| formula | case | theory | remark | Bader charge of K (at the easiest hop's saddle) [e] | Bader volume of K (at the easiest hop's saddle) [Å³] | magnetic moment of K (at the easiest hop's saddle) [μB] | distance from K to its nearest atom (at the easiest hop's saddle) [Å] |
|---|---|---|---|---|---|---|---|
| potassium interstitial in amorphous Ru80P20 | atom relaxed after insertion at the largest voids, unweighted mean over sites | r2SCAN | a learned potential made the glass | 0.60 | 13.6 | 0 | 2.66 |
| potassium interstitial in amorphous Ru46W28N26 | atom relaxed after insertion at the largest voids, unweighted mean over sites | r2SCAN | a learned potential made the glass | 0.66 | 13.8 | 0 | 2.35 |